m-HfO2, Vac_O, charge -1, spin 1/2, on the O site with 4 Hf at a mean 2.20 Å, about C1 symmetry, nucleus: Hf with 6 O at 2.08 to 2.26 Å, with the most spin by HSE06 hybrid DFT (remark: hardly checked against measurements for such a metal; the orbital term is left out, and may be large; the isotropic part lacks core polarization) => isotropic ¹⁷⁷Hf hyperfine coupling a -11.6 MHz, axial ¹⁷⁷Hf hyperfine coupling b (A∥ = a + 2b) 6.63 MHz